crystal & case & method & remark & (+2/0) charge transition level above the VBM at -1% strain under uniaxial stress along [100] [eV] \\
\hline
monoclinic gallium(III) oxide & Li–S complex (Li$_{\mathrm{Ga}}$–S$_{\mathrm{O}}$), lowest formation energy configuration for each q & hybrid DFT (HSE06) & its two charges lie on unlike sites or axes; a charge isn't stable at this strain; not checked against measurements & 2.521 \\